Calculated properties

HfZrO4 [P-4m2], +4.5% shear strain between [001] and [110] / LDA / calculated Eg (direct) 4.282 eV
ordered ZnS0.5Te0.5 [#156] / PBEsol0+SOC / calculated Eg (direct) 1.488 eV